MnRu2Co3 (space group C2/m, No. 12) | MACE-MPA-0 (machine-learned potential) | bulk modulus B0: 176 GPa
VCu3 (space group Fm-3m, No. 225) | N12 | bulk modulus B0: 156 GPa